Task: estimate the r2SCAN result for Li2 N6 V3 W1 (C2/m, no. 12).
Answer: shortest V–N bond length 1.95 Å, shortest Li–N bond length 2.04 Å and shortest W–N bond length 2.05 Å

Task: estimate the r2SCAN+rVV10 result for TiNbTe4 (P2/m).
Answer: R at λ = 450 nm 33 %, R at λ = 550 nm 34 %, R at λ = 633 nm 31 % and R at λ = 650 nm 32 %

Q: What does r2SCAN give for In3 La7 (Immm, no. 71)?
A: The unscreened Drude plasma energy is 2.25 eV, the minimum Drude plasma frequency over polarization directions is 1.77 eV, the energy of the lowest-lying plasmon is 10.79 eV, the −ε$_{1}$/ε$_{2}$ at 633 nm is 0.25, the solar absorptance at zero transmittance is 38 % and the visible light transmission (VLT) through a 10 nm film is 21 %.

Task: estimate the r2SCAN result for YNi5Ge3 (Pnma).
Answer: average Bader charge of Y 1.72 e, average Bader charge of Ni -0.21 e and average Bader charge of Ge -0.23 e

Task: estimate the r2SCAN+rVV10 shifted to the HSE06 gap result for montroydite (HgO) (Pnma).
Answer: refractive index in the long-wavelength limit 2.33, ε$_{∞}$ 5.45, real part of the complex refractive index at 589 nm 2.45, static electronic birefringence 0.348, optical anisotropy Δn (589 nm) 0.361 and direct absorption onset at α = 1 μm⁻¹ 2.93 eV
As measured, it has a refractive index of 2.37 (yellow) and a size of the birefringence of 0.28 (montroydite, at 671 nm, greatest minus least index, Li light).

Q: What does r2SCAN give for Ga7 Zn3 (C2/m, no. 12)?
A: The color coordinate L* is 97, the CIELAB red-green coordinate a* is 0.00, the b* is 0.00 and the CIE 1976 a,b chroma is 0.00.

Task: estimate the r2SCAN+U result for Nb1 O4 Ti1 (P$\bar{1}$, no. 2).
Answer: stiffness coefficient c$_{44}$ 75.7 GPa, stiffness coefficient c$_{55}$ 69.1 GPa, stiffness coefficient c$_{66}$ 98.5 GPa, stiffness coefficient c$_{14}$ 2.9 GPa, stiffness coefficient c$_{15}$ 10.4 GPa and stiffness coefficient c$_{16}$ -2.5 GPa

Q: What does r2SCAN give for Cu1 Ni1 Pt4 (P4/mmm, no. 123)?
A: The imaginary part of the interband dielectric function at 0.5 eV is 123, the imaginary part of the interband dielectric function at 0.75 eV is 74, the imaginary part of the interband dielectric function at 1 eV is 50, the imaginary part of the interband dielectric function at 1.25 eV is 36, the imaginary part of the interband dielectric function at 1.5 eV is 29 and the imaginary part of the interband dielectric function at 2 eV is 20.